First-principles data

Compound; Space group; Theory; Result
Hg(CN)2; I-42d; r2SCAN+rVV10; "elastic shear modulus 5 GPa; elastic modulus 13 GPa"
Cd1 Cu2 Se4 Si1; I-42m; HSE06; calculated energy band gap 1.6 eV
NdMoO4Br; P-1; HSE06; V/N 19 A^3/atom
Ni3Fe2(HPO3)4(SeO3)2·2H2O; P-1; r2SCAN+U; bulk modulus K 50 GPa
Cs1 Cu3 Se4 Ti1; P2_1/m; r2SCAN; V/N 25 A^3/atom
Al3 Co1 Cu1; P3m1; phonons alone in PBEsol, at 300 K; electron λ_mfp(300 K) 25.3 nm
VCrB4; P6/mmm; r2SCAN; E_f -0.6 eV/atom
Hf2 N1 Zn1 Zr1; Cmcm; r2SCAN; "elastic shear modulus 98 GPa; elastic modulus 243 GPa"